Calculations on the vacancy-mediated Os self-diffusion jump in Os<sub>2</sub>Al<sub>3</sub> in I4/mmm, tetragonal (jump distance 3.11 Å, fractional displacement (0, -1, 0)) with r2SCAN + a wind-force scattering model (remark: this method missed its lab check; its sign is often wrong in transition metals) yield a wind effective charge–resistivity product K for current along the hop direction (negative if the atom is pushed with the electrons) of -518 μΩ-cm.